Simulation summary

r2SCAN predicts that LaTiSi3 (P6_3/mmc) has a resistivity–mean free path product along the worst axis of 29.9 ×10⁻¹⁶ Ω m².